When Rb2Te [P6_3/mmc] (at 3 GPa) is calculated with revPBE+D3(BJ), the mean electron mass is 0.25 m_e. When Be2YN2Cl [P-6m2] (+1.6% biaxial strain in the (0001) plane, other dimensions held) is calculated with GGA-PBE, the mean electron mass is 1.11 m_e. When Cd2Ta2O7 [Fd-3m] is calculated with GGA-PBE, the mean electron mass is 0.32 m_e. We ran GGA-PBEsol on BaCaZr2O6 [Pmm2] and found that its mean electron mass is 0.66 m_e.